Pr$_{12}$Si$_5$Se$_{28}$ (space group P1)
functional: HSE06
remark: 4f levels left out
theoretical band gap with SOC: 1.55 eV

VSe$_2$ (space group P6$_3$/mmc), scheme: MBD-FI, parts: layers
functional: HSE06+TS (on r²SCAN+rVV10's structures)
interlayer binding energy at the HSE06+TS level: 29.23 meV Å⁻²